DFT results

CuGaSSe (#156), (11$\bar{2}$0) in-plane biaxial strain of +1%, no out-of-plane cell relaxation by PET-OMat-S (machine-learned potential) → total energy per atom referenced to zero strain 1.776 meV/atom, mean in-plane stress (negative in compression) 1.307 GPa